Calculated properties

| Compound | Case | Theory | Length of the breaking Mo–C bond [Å] | Mayer bond order of the scissile molybdenum–carbon bond | Length of the breaking H–Si bond [Å] | Mayer bond order of the scissile hydrogen–silicon bond | Mo-Si distance (forming bond) [Å] | Mayer bond index for the forming Mo-Si bond |
|---|---|---|---|---|---|---|---|---|
| transition state of the gas-phase silylation MoCp2Cl2 + SiH4 → Mo(SiH3)CpCl2 + CpH | reaction path with spin multiplicity 3 | ωB97X-D3(BJ) | 2.35 | 0.77 | 1.78 | 0.30 | 2.66 | 0.62 |